We ran LDA on Co2AlPb2 (space group P-3m1) (+2% biaxial strain in (0001), no Poisson relaxation) and found that its DOS near E_F (about ±0.2 eV) is 0.872 states/eV per atom, its E(ε) − E(0) is 9.267 meV per atom and its mean in-plane stress (negative in compression) is 4.146 GPa. When ZrNb3C4 (space group R-3m) is calculated with PBE, the DOS near E_F (about ±0.2 eV) is 0.336 states/eV per atom. We ran WC on CoAgAl (space group P3m1) (constrained to the CoCuAl lattice) and found that its DOS near E_F (about ±0.2 eV) is 0.710 states/eV per atom, its Fermi velocity averaged over the Fermi surface is 3.578 10⁵ m/s, its spin polarization ratio near the Fermi energy is -17.68 % and its maximum atom-resolved spin moment is 0.688 μB. When Ag4In2SnSb (space group Pmm2) (at a pressure of 6 GPa) is calculated with PBE, the DOS near E_F (about ±0.2 eV) is 0.382 states/eV per atom. When As (space group Pm-3m) is calculated with r2SCAN+D4, the DOS near E_F (about ±0.2 eV) is 0.391 states/eV per atom, the G_Hill is 46.05 GPa, the isotropic Young's modulus in the Voigt–Reuss–Hill (VRH) scheme is 117.5 GPa, the c11 is 190.1 GPa, the c12 is 36.21 GPa and the c44 is 32.23 GPa. In experiments on As (R-3m), the Young's modulus is 75.8 GPa. We ran RPBE on Sr2HfRuO6 (space group C2/m) and found that its DOS near E_F (about ±0.2 eV) is 0.268 states/eV per atom, its spin polarization ratio near the Fermi energy is -99.06 % and its maximum atom-resolved spin moment is 1.404 μB. We ran BLYP on hcp Y (uniaxial [11-20] strain of +1.5%) and found that its DOS near E_F (about ±0.2 eV) is 2.042 states/eV per atom, its Fermi velocity averaged over the Fermi surface is 2.508 10⁵ m/s, its E(ε) − E(0) is 1.245 meV per atom and its uniaxial stress σ (positive in tension) is 0.853 GPa. We ran PBE on Sr2NbZrO6 (space group P4/mmm) and found that its DOS near E_F (about ±0.2 eV) is 0.225 states/eV per atom. When CoRu3Ni2Si3 (space group I-4m2) is calculated with r2SCAN, the DOS near E_F (about ±0.2 eV) is 0.977 states/eV per atom, the spin polarization ratio near the Fermi energy is -31.39 % and the maximum atom-resolved spin moment is 1.432 μB. When AgVTe2 (space group R-3m) is calculated with PBEsol (remark: not the ground state), the DOS near E_F (about ±0.2 eV) is 0.891 states/eV per atom, the Fermi velocity averaged over the Fermi surface is 1.683 10⁵ m/s, the spin polarization ratio near the Fermi energy is 90.41 %, the maximum atom-resolved spin moment is 2.022 μB, the unscreened plasma energy averaged over polarisation directions is 2.386 eV and the intraband plasma frequency ω_p (E ∥ ab) is 2.602 eV. We ran r2SCAN on Hf3TiCN3 (space group P4mm) and found that its DOS near E_F (about ±0.2 eV) is 0.309 states/eV per atom. We ran PBE on marcasite-type CoAs2 and found that its DOS near E_F (about ±0.2 eV) is 0.348 states/eV per atom. We ran revTPSS on TaRuIrCo (space group Pmmm) (-1.5% biaxial strain in (100), no Poisson relaxation) and found that its DOS near E_F (about ±0.2 eV) is 0.762 states/eV per atom and its Fermi velocity averaged over the Fermi surface is 4.213 10⁵ m/s. When Ta3Nb2C5 (space group R-3m) (-0.5% isotropic strain within the (0001) plane) is calculated with PBE, the DOS near E_F (about ±0.2 eV) is 0.341 states/eV per atom, the E(ε) − E(0) is 1.046 meV per atom and the mean in-plane stress (negative in compression) is -3.158 GPa. When alpha-NiS (uniaxial [1-100] strain of +1%) is calculated with LDA, the DOS near E_F (about ±0.2 eV) is 0.605 states/eV per atom, the E(ε) − E(0) is 0.363 meV per atom and the uniaxial stress σ (positive in tension) is 0.957 GPa. We ran RPBE on PtPdNi2Si4 (space group Pm) (uniaxial [010] strain of -0.75%) and found that its DOS near E_F (about ±0.2 eV) is 0.292 states/eV per atom.